DFT results

crystal	space group	functional	remark	result
NbTi2MnO8	Cmmm	r²SCAN+U	has imaginary modes	maximum imaginary frequency in the phonon spectrum (given as negative) -93 cm^-1; frequency of the highest phonon mode 808 cm^-1
VCuO3	Im-3	DFT-r2SCAN	has imaginary modes	maximum imaginary frequency in the phonon spectrum (given as negative) -108 cm^-1
Ca2MgFeSi4O12	C2	r²SCAN+U	has imaginary modes	maximum imaginary frequency in the phonon spectrum (given as negative) -198 cm^-1; frequency of the highest phonon mode 1150 cm^-1; highest Γ-point LO phonon wavenumber 1125 cm^-1
Y2BaO2	I4/mmm	r²SCAN+rVV10	has imaginary modes	maximum imaginary frequency in the phonon spectrum (given as negative) -25 cm^-1
BaLuCuFeO5	P4mm	r²SCAN+U	has imaginary modes	maximum imaginary frequency in the phonon spectrum (given as negative) -63 cm^-1; frequency of the highest phonon mode 674 cm^-1; highest Γ-point LO phonon wavenumber 659 cm^-1
Sn2PdAgF11	C2/m	DFT-r2SCAN	has imaginary modes	maximum imaginary frequency in the phonon spectrum (given as negative) -38 cm^-1; frequency of the highest phonon mode 642 cm^-1; highest Γ-point LO phonon wavenumber 642 cm^-1
distrontium iridium tetroxide	I4/mmm	DFT-r2SCAN	has imaginary modes	maximum imaginary frequency in the phonon spectrum (given as negative) -171 cm^-1
maricite NaMnPO4	Pnma	r²SCAN+U	has imaginary modes	maximum imaginary frequency in the phonon spectrum (given as negative) -23 cm^-1; frequency of the highest phonon mode 1136 cm^-1; highest Γ-point LO phonon wavenumber 1136 cm^-1